DFT results

- a-InGaO (In:Ga = 3:1), In atom (bonded to 6 O; 3.04 Å from the defect) at interstitial H (charge -1; as H on metal; nearest metals In at 1.8 Å, In at 2.2 Å, In at 2.5 Å, In at 3.0 Å and In at 3.1 Å): r²SCAN (remark: not checked against measurements; a learned potential made the glass; usually not the lowest form at this charge; without the cell's charged background, about 0.2 eV higher per unit of positive charge; with the core hole its sign may differ) initial-state In 1s core-level binding energy shift relative to the In average in the defect-free film -0.23 eV, initial-state contribution to the In 1s binding energy shift, referenced to the same atom with no defect present 0.14 eV